DFT results

third transition state in the aqueous cleavage of the Zr-N bond of Zr(OH)3-NHZr(OH)3 (a cluster model of the oxidised surface of a nitride of Zr) by H2O2 (keeping its O-O bond), 3 further explicit waters, etchant at 1 mol/L, a path on which the metal first binds the new group; at this point: H transfer / B3LYP-D4/C-PCM / Zr(central)–N(leaving) bond length: 2.359 angstrom / imag. freq. (abs. value): 444 1/cm
transition state in the aqueous cleavage of the Zr-N bond of ZrF3-NHZr(OH)3 (a cluster model of the oxidised surface of a nitride of Zr) by acid hydrolysis with H3O⁺, 3 further explicit waters, etchant at 1 mol/L, hydrolysis; at this point: Zr-N breaks and H transfer / B3LYP-D4/C-PCM / Zr(central)–N(leaving) bond length: 3.303 angstrom / imag. freq. (abs. value): 49 1/cm